First-principles data

TiSeHBr in #160 was studied in GW (G0W0 from HSE06), where its computed smallest valence-to-conduction band gap at the same k-point equals 2.542 eV.
Within HSE03, AgGaTeS in #24 (with the lattice vectors of AgInTeS) is found to have a computed smallest valence-to-conduction band gap at the same k-point of 0.954 eV.